When Pd_Ta substitutional defect in amorphous Ta40W35Si25 (averaged over the different sites) is calculated with RPBE on r2SCAN geometries (remark: not checked against measurements; a learned potential made the glass; only 2 sites gave a value; sites were chosen for an easy hop of the host's atom), the impurity–vacancy binding energy with a neighboring V_Ta (positive values mean attraction) is 0.14 eV, the migration barrier into a neighboring Ta vacancy is 0.43 eV and the ΔQ relative to Ta self-diffusion (ΔEm − Eb, vacancy mechanism, Eb > 0 for attraction) is -0.54 eV.